DFT results

formula & system & theory & remark & result \\
\hline
reaction Ru(dmpd)2* → Ru(CH3C(CH2)CC(CH2)CH3)(dmpd)* + H* on Ru(10-11) & dmpd: 2,4-dimethylpentadienyl & harmonic transition-state theory on RPBE//rev-vdW-DF2 & the barrier may be far too high, as the path may not begin at the reactant's lowest pose & log10 of the reaction probability per collision from the gas (300 °C) -17.6 \\
the reaction AlHF2* → AlHF* + F* on Ir(111) & - & harmonic transition-state theory on r2SCAN+rVV10//rev-vdW-DF2 & the same calculation in rev-vdW-DF2 missed its lab check on barriers; no saddle was found on the path & log10 of the reaction probability per collision from the gas (300 °C) 0.0 \\
reaction MoO2(acac)2* → MoO2(acac)* + acac* on Mo(110) precovered with 1.1 acac per nm² & 1.75 nm² cell, acac: acetylacetonate & harmonic transition-state theory on RPBE//rev-vdW-DF2 & the barrier may be far too high, as the path may not begin at the reactant's lowest pose; the search may have missed a lower arrangement of the layer; may be too fast, as any rise to the separated fragments isn't counted & log10 of the reaction probability per collision from the gas (300 °C, if the layer doesn't block it) 0.0 \\
the reaction CH3CH(CH3)OH* → CH3CH(CH2)OH* + H* on Rh(111) precovered with 6.0 Cl per nm² & 1.01 nm² cell & harmonic transition-state theory on r2SCAN+rVV10//rev-vdW-DF2 & the same calculation in rev-vdW-DF2 missed its lab check on clean surfaces' barriers; any barrier to entering the layer is left out; the slab's lower magnetic state isn't used; may be too fast, as any rise to the separated fragments isn't counted & log10 of the reaction probability per collision from the gas (300 °C, if the layer doesn't block it) -2.1 \\